First-principles data

compound  system  functional  remark  result
polar orthorhombic ZrO2 (space group 29) with cation-site In at 6.25% and compensating O vacancies on 1.56% of the O sublattice  (111) film, in-plane biaxial strain 0%, a single quasi-random Zr30In2O63 configuration  DFT (PBEsol)  not checked against measurements  mean static relative permittivity at constant strain 26.0; out-of-plane static relative permittivity of the film, strain-clamped 25.7; average high-frequency dielectric constant ε∞ 5.46; clamped static relative permittivity along a (long axis) 22.1; static relative permittivity εr along the b axis at constant strain 27.7; static relative permittivity εr along the polar c-axis at constant strain 28.1
(Ga, Ta) co-doped rutile TiO2 with 2 Ga and 2 Ta on Ti sites in 8 formula units  T = 0 K, single domain, strain fixed at the zero-stress geometry, most favorable configuration found, SG Imm2, ideal rutile cell axes, a ≤ b  DFT (LDA)  the same calculation in r2SCAN+rVV10 missed its lab check; functionals disagree on whether it's polar; the cell is polar, so this may be a frozen ferroelectric's response; undoped rutile TiO2 comes out much too soft  average static permittivity ⟨εs⟩ 107; static relative permittivity along the a axis 129; static permittivity in the b direction 129; static permittivity parallel to the c axis 63.1
monoclinic Hf0.5Zr0.5O2 (P21/c) alloyed with Ti at 6.25% of the metal sites  epitaxially strained to the (001) plane of the polar phase at +1% biaxial strain, in its own lowest-energy orientation, single Hf15Zr15Ti2O64 SQS  r2SCAN+rVV10  not checked against measurements  mean static relative permittivity at constant strain 20.6; clamped static out-of-plane κ for the long axis along the film normal and the 2-fold axis in the film plane 16.6; average high-frequency dielectric constant ε∞ 4.89; minimum principal static dielectric constant (clamped, constant strain) 16.2; middle principal static relative permittivity at fixed strain 22.5; highest principal component of the static clamped-strain permittivity 23.1
monoclinic (P21/c) Hf0.5Zr0.5O2 with Y on 12.5% of the cation sites and Nb on 12.5% of the cation sites  stress-free, one quasi-random Hf12Zr12Y4Nb4O64 cell  hybrid DFT (HSE06)  -  mean static relative permittivity at constant strain 19.7; minimum principal static dielectric constant (clamped, constant strain) 16.2; middle principal static relative permittivity at fixed strain 20.3; highest principal component of the static clamped-strain permittivity 22.6
HfO2, tetragonal, S.G. P42/nmc, cation sites 6.25% Y and 6.25% Ta  zero stress, one Hf28Y2Ta2O64 special quasirandom structure (SQS)  DFT (LDA)  the same calculation in r2SCAN+rVV10 missed its lab check; functionals disagree widely; the atoms moved further after the cell was relaxed, which leaves some stress  mean static relative permittivity at constant strain 84.2; minimum principal static dielectric constant (clamped, constant strain) 21.6; middle principal static relative permittivity at fixed strain 54.9; highest principal component of the static clamped-strain permittivity 176.1
superlattice built from repeated rutile TiO2/GeO2 (001) bilayers  1 and 1 cation planes in turn, stress-free, space group Cmmm, the ideal rutile cell's axes a ≤ b, single domain at 0 K and fixed strain  DFT (LDA)  the same calculation in r2SCAN+rVV10 missed its lab check; undoped rutile TiO2 comes out much too soft  average static permittivity ⟨εs⟩ 56.5; out-of-plane static relative permittivity 113; static relative permittivity along the a axis 28.4; static permittivity in the b direction 28.4; static permittivity parallel to the c axis 113
monoclinic ZrO2 (P21/c) alloyed with Ge at 6.25% of the metal sites  epitaxially strained to the (001) plane of the polar phase at +1% biaxial strain, in its own lowest-energy orientation, single Zr30Ge2O64 SQS  DFT (LDA)  not checked against measurements  mean static relative permittivity at constant strain 19.1; clamped out-of-plane static permittivity, with the long and twofold axes both in the film plane 22.0; average high-frequency dielectric constant ε∞ 5.24; minimum principal static dielectric constant (clamped, constant strain) 16.1; middle principal static relative permittivity at fixed strain 19.1; highest principal component of the static clamped-strain permittivity 22.0
polar orthorhombic HfO2 (space group 29) with cation-site Mg at 3.12% and compensating O vacancies on 1.56% of the O sublattice  (111) film, in-plane biaxial strain +1%, a single quasi-random Hf31MgO63 configuration  r2SCAN+rVV10  not checked against measurements  mean static relative permittivity at constant strain 21.7; out-of-plane static relative permittivity of the film, strain-clamped 21.1; average high-frequency dielectric constant ε∞ 4.66; clamped static relative permittivity along a (long axis) 19.0; static relative permittivity εr along the b axis at constant strain 23.3; static relative permittivity εr along the polar c-axis at constant strain 22.7
tetragonal (P42/nmc) ZrO2 with Ge on 18.8% of the cation sites  stress-free, one quasi-random Zr26Ge6O64 cell  DFT (r2SCAN)  the same calculation in r2SCAN+rVV10 missed its lab check; the tetragonal cell is distorted, and is tetragonal only on average; the atoms moved further after the cell was relaxed, which leaves some stress  mean static relative permittivity at constant strain 31.6; minimum principal static dielectric constant (clamped, constant strain) 18.4; middle principal static relative permittivity at fixed strain 34.4; highest principal component of the static clamped-strain permittivity 42.0
Ruddlesden-Popper form of Sr2TiO4  monodomain epitaxial (001) film, misfit strain -0.5%, I4/mmm symmetry, a ≤ b in the ideal RP setting, at 0 K and constant strain  r2SCAN+rVV10 with PBEsol's Born charges and ε∞  this method missed its lab check  average static permittivity ⟨εs⟩ 45.6; static dielectric constant εs normal to the film plane 19.4; static relative permittivity along the a axis 58.8; static permittivity in the b direction 58.8; static permittivity parallel to the c axis 19.4
anatase TiO2:Hf (1 Hf_Ti per 8 f.u.)  epitaxial (001) film at -2% misfit strain, P-4 symmetry, undistorted anatase axes with a ≤ b, single-domain state at 0 K, strain held fixed  r2SCAN+rVV10 with PBEsol's Born charges and ε∞  this method missed its lab check  average static permittivity ⟨εs⟩ 35.2; static dielectric constant εs normal to the film plane 24.9; static relative permittivity along the a axis 40.4; static permittivity in the b direction 40.4; static permittivity parallel to the c axis 24.9
tetragonal (P42/nmc) Hf0.5Zr0.5O2 with Gd on 6.25% of the cation sites, Ce on 3.12% of the cation sites and compensating vacancies on 1.56% of the O sites  stress-free, one quasi-random Zr15Hf14Gd2CeO63 cell  DFT (LDA)  the same calculation in r2SCAN+rVV10 missed its lab check  mean static relative permittivity at constant strain 40.5; minimum principal static dielectric constant (clamped, constant strain) 24.8; middle principal static relative permittivity at fixed strain 40.1; highest principal component of the static clamped-strain permittivity 56.6
r-TiO2 (rutile phase)  (100) film strained 25% of the way to the lattice of MoO2, space group Pnnm, the ideal rutile cell's axes, single domain at 0 K and fixed strain  r2SCAN+rVV10 with PBEsol's Born charges and ε∞  this method missed its lab check; undoped rutile TiO2 comes out much too soft  average static permittivity ⟨εs⟩ 251; static dielectric constant εs normal to the film plane 204; static relative permittivity along the a axis 204; static permittivity in the b direction 261; static permittivity parallel to the c axis 289
monoclinic (P21/c) Hf0.5Zr0.5O2 with Er on 12.5% of the cation sites and compensating vacancies on 3.12% of the O sites  stress-free, one quasi-random Hf14Zr14Er4O62 cell  r2SCAN+rVV10  -  mean static relative permittivity at constant strain 18.1; minimum principal static dielectric constant (clamped, constant strain) 15.5; middle principal static relative permittivity at fixed strain 18.5; highest principal component of the static clamped-strain permittivity 20.1
rutile TiO2 supercell (8 formula units) containing 1 oxygen vacancy and 2 Al substituting for Ti  single-domain epitaxial (110) film at 0 K, biaxial strain of -2%, fixed cell, most stable of the arrangements tested, Cm phase, ideal rutile frame with a ≤ b  DFT (PBEsol)  the same calculation in r2SCAN+rVV10 missed its lab check; undoped rutile TiO2 comes out much too soft  average static permittivity ⟨εs⟩ 27.2; static dielectric constant εs normal to the film plane 22.6; static relative permittivity along the a axis 21.7; static permittivity in the b direction 21.7; static permittivity parallel to the c axis 38.1
O-deficient t-Hf0.75Zr0.25O2 (P42/nmc) with 3.12% of O sites vacant and uncompensated  zero stress, one Hf24Zr8O62 special quasirandom structure (SQS)  r2SCAN+rVV10  this method missed its lab check; functionals disagree widely  mean static relative permittivity at constant strain 69.4; minimum principal static dielectric constant (clamped, constant strain) 17.6; middle principal static relative permittivity at fixed strain 93.8; highest principal component of the static clamped-strain permittivity 96.8
Ruddlesden-Popper form of Ba3Hf2O7  monodomain epitaxial (001) film, misfit strain +2%, I4/mmm symmetry, a ≤ b in the ideal RP setting, at 0 K and constant strain  r2SCAN+rVV10 with PBEsol's Born charges and ε∞  not checked against measurements; functionals give different space groups  average static permittivity ⟨εs⟩ 40.1; static dielectric constant εs normal to the film plane 19.0; static relative permittivity along the a axis 50.7; static permittivity in the b direction 50.7; static permittivity parallel to the c axis 19.0
rutile TiO2 with 4 Sc for Ti and 4 Ta for Ti in 8 formula units  lowest arrangement found, stress-free, space group P-421m, the ideal rutile cell's axes a ≤ b, single domain at 0 K and fixed strain  DFT (PBEsol)  the same calculation in r2SCAN+rVV10 missed its lab check; undoped rutile TiO2 comes out much too soft  average static permittivity ⟨εs⟩ 36.5; static relative permittivity along the a axis 38.4; static permittivity in the b direction 38.4; static permittivity parallel to the c axis 32.7
monoclinic P21/c ZrO2 co-doped with Y (6.25%) and Ta (6.25%) on the cation sublattice  epitaxially strained to the (001) plane of the polar phase at -2% biaxial strain, in its own lowest-energy orientation, single Zr28Y2Ta2O64 SQS  DFT (LDA)  not checked against measurements  mean static relative permittivity at constant strain 18.8; clamped static out-of-plane κ for the long axis along the film normal and the 2-fold axis in the film plane 15.8; average high-frequency dielectric constant ε∞ 5.33; minimum principal static dielectric constant (clamped, constant strain) 15.6; middle principal static relative permittivity at fixed strain 19.7; highest principal component of the static clamped-strain permittivity 21.0
Hf0.5Zr0.5O2 in the tetragonal P42/nmc structure with V replacing 6.25% of the cations and N replacing 3.12% of the anions  zero stress, one Hf15Zr15V2O62N2 special quasirandom structure (SQS)  DFT (PBEsol)  the same calculation in r2SCAN+rVV10 missed its lab check; the tetragonal cell is distorted, and is tetragonal only on average; the cell is held, and may deform if free  mean static relative permittivity at constant strain 60.2; minimum principal static dielectric constant (clamped, constant strain) 21.3; middle principal static relative permittivity at fixed strain 66.5; highest principal component of the static clamped-strain permittivity 92.7
Ruddlesden-Popper form of Ca2TiO4  (001) film at -2% biaxial strain, space group Pbca, the ideal Ruddlesden-Popper cell's axes a ≤ b, single domain at 0 K and fixed strain  DFT (LDA)  the same calculation in r2SCAN+rVV10 missed its lab check  average static permittivity ⟨εs⟩ 44.8; static dielectric constant εs normal to the film plane 18.6; static relative permittivity along the a axis 58.0; static permittivity in the b direction 58.0; static permittivity parallel to the c axis 18.6
monoclinic (P21/c) HfO2  clamped to the polar phase's (101) plane at -2% biaxial strain, in its own lowest orientation  DFT (PBEsol)  not checked against measurements; the monoclinic phase is strongly distorted  mean static relative permittivity at constant strain 28.8; static permittivity normal to the film (at fixed strain, with its long axis at about 45° to the film's normal, its twofold axis in the film's plane and the normal within its acute angle) 22.1; average high-frequency dielectric constant ε∞ 4.94; minimum principal static dielectric constant (clamped, constant strain) 16.4; middle principal static relative permittivity at fixed strain 23.5; highest principal component of the static clamped-strain permittivity 46.6
Hf0.5Zr0.5O2, polar orthorhombic phase (Pca21)  (011) film, in-plane biaxial strain -1%, a single quasi-random Hf16Zr16O64 configuration  DFT (PBEsol)  not checked against measurements  mean static relative permittivity at constant strain 23.5; out-of-plane static relative permittivity of the film, strain-clamped 25.3; average high-frequency dielectric constant ε∞ 5.34; clamped static relative permittivity along a (long axis) 20.5; static relative permittivity εr along the b axis at constant strain 26.2; static relative permittivity εr along the polar c-axis at constant strain 23.9
SrTiO3 perovskite  (110) film at +2% biaxial strain, space group Cc, pseudocubic axes a ≤ b, single domain at 0 K and fixed strain  DFT (PBEsol)  the same calculation in r2SCAN+rVV10 missed its lab check; the cell is polar, so this may be a frozen ferroelectric's response; omits the quantum motion that keeps real SrTiO3 non-polar  average static permittivity ⟨εs⟩ 98.1; static dielectric constant εs normal to the film plane 98.9; static relative permittivity along the a axis 104; static permittivity in the b direction 104; static permittivity parallel to the c axis 86.8
P21/c-phase Hf0.5Zr0.5O2 doped with scandium (6.25% of cations), with oxygen vacancies on 1.56% of oxygen sites for charge compensation and on another 1.56% without compensation  zero stress, one Hf15Zr15Sc2O62 special quasirandom structure (SQS)  DFT (PBEsol)  not checked against measurements  mean static relative permittivity at constant strain 19.3; average high-frequency dielectric constant ε∞ 5.29; minimum principal static dielectric constant (clamped, constant strain) 16.2; middle principal static relative permittivity at fixed strain 20.0; highest principal component of the static clamped-strain permittivity 21.6
P21/c ZrO2 with 6.25% of the cations replaced by Ca, charge-balanced by O vacancies at 3.12% site concentration  epitaxially strained to the (111) plane of the polar phase at +2% biaxial strain, in its own lowest-energy orientation, single Zr30Ca2O62 SQS  r2SCAN+rVV10  not checked against measurements  mean static relative permittivity at constant strain 20.9; zero-frequency out-of-plane permittivity, strain-clamped, with long axis roughly 55° and twofold axis roughly 55° from the film normal and the normal in the obtuse monoclinic angle 21.2; average high-frequency dielectric constant ε∞ 4.89; minimum principal static dielectric constant (clamped, constant strain) 18.5; middle principal static relative permittivity at fixed strain 21.7; highest principal component of the static clamped-strain permittivity 22.6
r-TiO2 (rutile phase)  (111) film strained 25% of the way to the lattice of SnO2, space group C2, the ideal rutile cell's axes a ≤ b, single domain at 0 K and fixed strain  DFT (PBEsol)  the same calculation in r2SCAN+rVV10 missed its lab check; its symmetry isn't settled; undoped rutile TiO2 comes out much too soft  average static permittivity ⟨εs⟩ 424; static dielectric constant εs normal to the film plane 361; static relative permittivity along the a axis 220; static permittivity in the b direction 220; static permittivity parallel to the c axis 830
P21/c Hf0.5Zr0.5O2 with 12.5% of the cations replaced by Ga, charge-balanced by O vacancies at 3.12% site concentration  epitaxially strained to the (001) plane of the polar phase at -2% biaxial strain, in its own lowest-energy orientation, single Hf14Zr14Ga4O62 SQS  DFT (r2SCAN)  not checked against measurements  mean static relative permittivity at constant strain 17.6; clamped static out-of-plane κ for the long axis along the film normal and the 2-fold axis in the film plane 15.8; average high-frequency dielectric constant ε∞ 4.60; minimum principal static dielectric constant (clamped, constant strain) 15.4; middle principal static relative permittivity at fixed strain 18.4; highest principal component of the static clamped-strain permittivity 19.0
polar orthorhombic (Pca21) ZrO2 with Ga on 6.25% of the cation sites and compensating vacancies on 1.56% of the O sites  (111) film at -1% biaxial strain, one quasi-random Zr30Ga2O63 cell  DFT (LDA)  not checked against measurements; the polar phase is strongly distorted  mean static relative permittivity at constant strain 38.7; out-of-plane static relative permittivity of the film, strain-clamped 34.2; average high-frequency dielectric constant ε∞ 5.40; clamped static relative permittivity along a (long axis) 21.1; static relative permittivity εr along the b axis at constant strain 32.3; static relative permittivity εr along the polar c-axis at constant strain 62.8
anatase-type TiO2 with Ti-site co-doping by 4 Mg and 8 Ta per 12 formula units  lowest-energy configuration found, relaxed to zero stress, space group P-1, parent anatase axes with a ≤ b, single domain at 0 K and constant strain  r2SCAN+rVV10 with PBEsol's Born charges and ε∞  this method missed its lab check  average static permittivity ⟨εs⟩ 18.6; static relative permittivity along the a axis 20.3; static permittivity in the b direction 23.0; static permittivity parallel to the c axis 12.4
P42/nmc tetragonal ZrO2, Gd on 18.8% of cation sites, compensating O vacancies on 4.69% of O sites  zero stress, one Zr26Gd6O61 special quasirandom structure (SQS)  DFT (LDA)  the same calculation in r2SCAN+rVV10 missed its lab check; the tetragonal cell is distorted, and is tetragonal only on average; nearer to cubic than to tetragonal  mean static relative permittivity at constant strain 31.6; minimum principal static dielectric constant (clamped, constant strain) 29.2; middle principal static relative permittivity at fixed strain 31.4; highest principal component of the static clamped-strain permittivity 34.3
monoclinic P21/c ZrO2 co-doped with Ba (6.25%) and W (6.25%) on the cation sublattice  zero stress, one Zr28Ba2W2O64 special quasirandom structure (SQS)  DFT (PBEsol)  -  mean static relative permittivity at constant strain 25.0; minimum principal static dielectric constant (clamped, constant strain) 20.7; middle principal static relative permittivity at fixed strain 26.3; highest principal component of the static clamped-strain permittivity 28.0